Within PBEsol, O/Zr(0001) (single adatom) is found to have a distance to the nearest Zr atom (at its lowest site) of 2.06 Å, a height above the clean surface's outermost atom (at its lowest site) of 1.08 Å, a magnitude of its Hirshfeld spin moment (at its lowest site) of 0.00 μB and an energy in the hcp hollow less that in the fcc hollow of 0.342 eV. Within r²SCAN+rVV10, a lone S ad-atom directly on ZrN(100), with no layer in between (remark: the program warned about an electronic state) is found to have a distance to the nearest Zr atom (at its lowest site) of 2.57 Å, a height above the clean surface's outermost atom (at its lowest site) of 2.16 Å, a Bader charge (at its lowest site) of -1.17 e and a magnitude of its Hirshfeld spin moment (at its lowest site) of 0.00 μB.